gas-phase reaction PdCl2(PMe3)2 → PdCl2(PMe3) + PMe3 / PBE0-D3(BJ) / Pd-L bond length in the reactant (L = leaving ligand, bound through P) 2.304 Å / total Wiberg-Mayer bond order to the dissociating ligand 0.48 / relaxed force constant of the cleaved bond, before cleavage 144 N/m / q_Bader(leaving ligand) in the reactant 0.41 e / electronic dissociation energy to unrelaxed fragments 213 kJ/mol
gas-phase reaction Pd(PF3)3 → Pd(PF3)2 + PF3 / PBE0-D3(BJ) / Pd-L bond length in the reactant (L = leaving ligand, bound through P) 2.248 Å / total Wiberg-Mayer bond order to the dissociating ligand 0.54 / relaxed force constant of the cleaved bond, before cleavage 145 N/m / q_Bader(leaving ligand) in the reactant 0.05 e / electronic dissociation energy to unrelaxed fragments 130 kJ/mol